Simulation summary

Crystal	Symmetry	System	Method	Remark	Result
Mo	Im-3m	randomly distributed substitutional S on Mo sites, N_defects/N_sites = 3.0/100, static ions, directional average	r2SCAN + Kubo-Greenwood on PBEsol geometries	-	residual resistivity ρ_0 28.6 μΩ·cm; ratio of residual resistivity ρ_0 to defect content 9.5 μΩ cm per % of sites
Al3Ti	I4/mmm	randomly distributed substitutional Ti on Al sites, D022 structure, 6.2 per 100 lattice sites (8% of the Al sites), ferromagnetic starting moments, static lattice, direction-averaged, two-current model with spin channels in parallel	LDA + Kubo-Greenwood on PBEsol geometries	spin mixing could raise it; relaxed without spin	residual resistivity ρ_0 141 μΩ·cm; ratio of residual resistivity ρ_0 to defect content 23 μΩ cm per % of sites
CuAl2	I4/mcm	randomly distributed substitutional Ag on Al sites, 18% of Al sites, equivalent to 11.9 per 100 total lattice sites, no thermal vibrations, isotropic average	r2SCAN + Kubo-Greenwood on PBEsol geometries	-	residual resistivity ρ_0 31.7 μΩ·cm; ratio of residual resistivity ρ_0 to defect content 2.7 μΩ cm per % of sites
Ni3Al	Pm-3m	randomly placed Al vacancies, 2.9 per 100 lattice sites, or 12% of the Al sites, begun with parallel moments, atoms at rest, averaged over directions, two spin channels in parallel	LDA + Kubo-Greenwood on PBEsol geometries	the extrapolation to zero broadening is over 20% unsure; may be somewhat high, as the method gives the perfect crystal a resistivity too; spin mixing could raise it; spin-orbit coupling, which is left out, would probably raise it; any ferromagnetism of this host is weak, and may not be real	residual resistivity ρ_0 19.9 μΩ·cm; ratio of residual resistivity ρ_0 to defect content 6.9 μΩ cm per % of sites
Al3Sc	Pm-3m	randomly distributed F interstitials, N_defects/N_sites = 12.0/100, static ions, directional average	r2SCAN + Kubo-Greenwood on PBEsol geometries	not checked against measurements; the interstitials may not be on their most stable site; not fully relaxed	residual resistivity ρ_0 125 μΩ·cm; ratio of residual resistivity ρ_0 to defect content 10 μΩ cm per % of sites
CoSi2	Fm-3m	randomly distributed substitutional Cu on Co sites, 17% of Co sites, equivalent to 5.8 per 100 total lattice sites, no thermal vibrations, isotropic average	LDA + Kubo-Greenwood on PBEsol geometries	the extrapolation to zero broadening is over 20% unsure	residual resistivity ρ_0 8.9 μΩ·cm; ratio of residual resistivity ρ_0 to defect content 1.5 μΩ cm per % of sites
Co2Si	Pnma	randomly distributed O interstitials, 6.2 per 100 host sites, ferromagnetic initial configuration, static lattice, directionally averaged, two-current model	LDA + Kubo-Greenwood on PBEsol geometries	not checked against measurements; may be somewhat high, as the method gives the perfect crystal a resistivity too; spin mixing could raise it; unreliable and perhaps mostly an artifact, as the method gives even the perfect crystal a sizable resistivity; the host has few or slow carriers, so it may be off severalfold; any ferromagnetism of this host is weak, and may not be real	residual resistivity ρ_0 153 μΩ·cm; ratio of residual resistivity ρ_0 to defect content 24 μΩ cm per % of sites
structurally amorphous Ru48Ta12N40	-	rapidly cooled from the melt, vibrations excluded	r2SCAN + Kubo-Greenwood on PBEsol geometries	this method missed its lab check on glasses; some light atoms bonded to each other; a learned potential made the glass	residual resistivity ρ_0 209 μΩ·cm
V3Si	Pm-3n	Si lattice sites left vacant at random, defect concentration 6.2 per 100 sites overall, 25% on the Si sublattice, FM starting configuration, frozen lattice, orientationally averaged, 1/ρ = 1/ρ_↑ + 1/ρ_↓	r2SCAN + Kubo-Greenwood on PBEsol geometries	spin mixing could raise it; some moments ended antiparallel, which may not be the lowest order; many defects may have changed form on relaxing; this functional tends to overestimate metals' moments	residual resistivity ρ_0 105 μΩ·cm; ratio of residual resistivity ρ_0 to defect content 17 μΩ cm per % of sites
NiAl	Pm-3m	randomly distributed substitutional Mo on Ni sites, 12% of Ni sites, equivalent to 6.1 per 100 total lattice sites, no thermal vibrations, isotropic average	PBEsol + Kubo-Greenwood	-	residual resistivity ρ_0 67.2 μΩ·cm; ratio of residual resistivity ρ_0 to defect content 11 μΩ cm per % of sites
VSi2	P6222	Si lattice sites left vacant at random, defect concentration 5.8 per 100 sites overall, 9% on the Si sublattice, FM starting configuration, frozen lattice, orientationally averaged, 1/ρ = 1/ρ_↑ + 1/ρ_↓	PBEsol + Kubo-Greenwood	spin mixing could raise it; the host has few or slow carriers, so it may be off severalfold	residual resistivity ρ_0 164 μΩ·cm; ratio of residual resistivity ρ_0 to defect content 28 μΩ cm per % of sites
Cu2Al3	P-3m1	Al lattice sites left vacant at random, 10% of Al sites, equivalent to 6.0 per 100 total lattice sites, no thermal vibrations, isotropic average	LDA + Kubo-Greenwood on PBEsol geometries	over 15% unsure, as the sampled cells differ	residual resistivity ρ_0 33.4 μΩ·cm; ratio of residual resistivity ρ_0 to defect content 5.6 μΩ cm per % of sites